[r2SCAN+rVV10] LiTeI4 (Cccm): interband ε2 (0.5 eV) = 6.7, interband ε2 (0.75 eV) = 1.7, interband ε2 (1 eV) = 2.2, interband ε2 (1.25 eV) = 6.2, interband ε2 (1.5 eV) = 5.5, interband ε2 (2 eV) = 2.9
[DFT-r2SCAN] PdNiTe (Pnma): interband ε2 (0.5 eV) = 56, interband ε2 (0.75 eV) = 40, interband ε2 (1 eV) = 39, interband ε2 (1.25 eV) = 33, interband ε2 (1.5 eV) = 25, interband ε2 (2 eV) = 15
[DFT-r2SCAN] ZnPdRhCa2 (Imm2): interband ε2 (3 eV) = 10, interband ε2 (5 eV) = 4.0
[DFT-r2SCAN] Al4AgCu3Ca2 (P-4m2): interband ε2 (0.5 eV) = 103, interband ε2 (0.75 eV) = 44, interband ε2 (1 eV) = 23, interband ε2 (1.25 eV) = 17, interband ε2 (1.5 eV) = 15, interband ε2 (2 eV) = 11
[DFT-r2SCAN] Sc5Sn3S (P63/mcm): interband ε2 (3 eV) = 10, interband ε2 (5 eV) = 9.1
[DFT-r2SCAN] Pd5LaCaGe2 (P4/mmm): interband ε2 (0.5 eV) = 47, interband ε2 (0.75 eV) = 46, interband ε2 (1 eV) = 31, interband ε2 (1.25 eV) = 23, interband ε2 (1.5 eV) = 18, interband ε2 (2 eV) = 19
[DFT-r2SCAN] W3B (Cmcm): interband ε2 (3 eV) = 21, interband ε2 (5 eV) = 16
[DFT-r2SCAN] Pd5Y4Ca (P4/mmm): interband ε2 (0.5 eV) = 27, interband ε2 (0.75 eV) = 11, interband ε2 (1 eV) = 10, interband ε2 (1.25 eV) = 15, interband ε2 (1.5 eV) = 15, interband ε2 (2 eV) = 7.8
[DFT-r2SCAN] Nb3Mo5 (Imm2): interband ε2 (3 eV) = 20, interband ε2 (5 eV) = 20
[DFT-r2SCAN] AlAuPdZr (P63mc): interband ε2 (0.5 eV) = 13, interband ε2 (0.75 eV) = 26, interband ε2 (1 eV) = 32, interband ε2 (1.25 eV) = 20, interband ε2 (1.5 eV) = 12, interband ε2 (2 eV) = 14
[DFT-r2SCAN] Pt7Zr (I4/mmm): interband ε2 (0.5 eV) = 93, interband ε2 (0.75 eV) = 84, interband ε2 (1 eV) = 57, interband ε2 (1.25 eV) = 49, interband ε2 (1.5 eV) = 42, interband ε2 (2 eV) = 28
[DFT-r2SCAN] Y2NiRhB2N2 (P-4m2): interband ε2 (0.5 eV) = 12, interband ε2 (0.75 eV) = 24, interband ε2 (1 eV) = 23, interband ε2 (1.25 eV) = 14, interband ε2 (1.5 eV) = 9.3, interband ε2 (2 eV) = 6.9
[DFT-r2SCAN] LaNi3Ir2 (Cmmm): interband ε2 (3 eV) = 14, interband ε2 (5 eV) = 7.2
[DFT-r2SCAN] Pd3Mg (Fm-3m): interband ε2 (3 eV) = 11, interband ε2 (5 eV) = 5.1
[DFT-r2SCAN] Mg7Ca6 (R-3m): interband ε2 (3 eV) = 3.3, interband ε2 (5 eV) = 3.0
[DFT-r2SCAN] CrNbTa4 (P4/mmm): interband ε2 (3 eV) = 19, interband ε2 (5 eV) = 16
[DFT-r2SCAN] GaPtV (Cmmm): interband ε2 (3 eV) = 18, interband ε2 (5 eV) = 9.6
[DFT-r2SCAN] AgAu6In (Amm2): interband ε2 (3 eV) = 7.7, interband ε2 (5 eV) = 4.4
[DFT-r2SCAN] InAuPtRh (F-43m): interband ε2 (3 eV) = 12, interband ε2 (5 eV) = 7.2
[DFT-r2SCAN] Al3FeSr (Pm-3m): interband ε2 (3 eV) = 18, interband ε2 (5 eV) = 8.3
[DFT-r2SCAN] Rh2Ni2La3Ge4 (Immm): interband ε2 (3 eV) = 11, interband ε2 (5 eV) = 8.4
[DFT-r2SCAN] Ni4MgLa2Ge3 (P-4m2): interband ε2 (3 eV) = 9.6, interband ε2 (5 eV) = 7.9
[DFT-r2SCAN] In2Ti6H (Fm-3m): interband ε2 (0.5 eV) = 89, interband ε2 (0.75 eV) = 54, interband ε2 (1 eV) = 37, interband ε2 (1.25 eV) = 31, interband ε2 (1.5 eV) = 26, interband ε2 (2 eV) = 20
[DFT-r2SCAN] Mo3Ta5 (P2/m): interband ε2 (0.5 eV) = 79, interband ε2 (0.75 eV) = 46, interband ε2 (1 eV) = 36, interband ε2 (1.25 eV) = 34, interband ε2 (1.5 eV) = 26, interband ε2 (2 eV) = 22
[r2SCAN+U] TmFe2O4 (C2/m): interband ε2 (0.5 eV) = 0.01, interband ε2 (0.75 eV) = 0.00, interband ε2 (1 eV) = 0.00, interband ε2 (1.25 eV) = 0.00, interband ε2 (1.5 eV) = 0.33, interband ε2 (2 eV) = 0.74
[DFT-r2SCAN] AuLuSi (P-6m2): interband ε2 (3 eV) = 13, interband ε2 (5 eV) = 9.5
[DFT-r2SCAN] Pu2H3Cl (P-3m1): interband ε2 (3 eV) = 3.3, interband ε2 (5 eV) = 3.2
[DFT-r2SCAN] Pd4HfSc5 (P4/mmm): interband ε2 (3 eV) = 5.7, interband ε2 (5 eV) = 12
[DFT-r2SCAN] In5Ca6Ge (Cmmm): interband ε2 (0.5 eV) = 62, interband ε2 (0.75 eV) = 47, interband ε2 (1 eV) = 29, interband ε2 (1.25 eV) = 28, interband ε2 (1.5 eV) = 20, interband ε2 (2 eV) = 11
[DFT-r2SCAN] Sn4InAg3Sr2 (P-4m2): interband ε2 (3 eV) = 15, interband ε2 (5 eV) = 4.6
[DFT-r2SCAN] NbTa4Ti (P-3m1): interband ε2 (0.5 eV) = 129, interband ε2 (0.75 eV) = 47, interband ε2 (1 eV) = 25, interband ε2 (1.25 eV) = 15, interband ε2 (1.5 eV) = 11, interband ε2 (2 eV) = 7.6
[DFT-r2SCAN] Al5W (P6322): interband ε2 (0.5 eV) = 15, interband ε2 (0.75 eV) = 13, interband ε2 (1 eV) = 19, interband ε2 (1.25 eV) = 19, interband ε2 (1.5 eV) = 26, interband ε2 (2 eV) = 29